1. gas-phase dissociative electron attachment e⁻ + AlF3(PMe3) → AlF2(PMe3)⁻ (as loosely held pieces) + F: B2GP-PLYP-D3(BJ)//ωB97X-D3(BJ) (remark: not checked against measurements) thermochemical threshold E_th(0 K) 6.00 eV